Task: estimate the r²SCAN result for a neutral vacancy on the N sublattice in Ti$_{6}$CN in P$\bar{3}$1c (48-site supercell).
Answer: DOS within ~0.4 eV of E$_{F}$ 0.870 states/eV per atom

Task: estimate the HSE06 result for neutral antisite Nb on the Ir sublattice in Nb$_{2}$Mo$_{4}$IrAl in Pm (32-site supercell).
Answer: DOS within ~0.4 eV of E$_{F}$ 0.718 states/eV per atom

Task: estimate the PBEsol result for Mn$_{2}$B in I4/mcm.
Answer: DOS within ~0.4 eV of E$_{F}$ 0.953 states/eV per atom

Task: estimate the LDA result for a Tl substitutional on In (next to 8 In, 2 La and 2 Y) in LaYIn$_{6}$ in P4/mmm (sublattice concentration 1/24).
Answer: DOS within ~0.4 eV of E$_{F}$ 0.455 states/eV per atom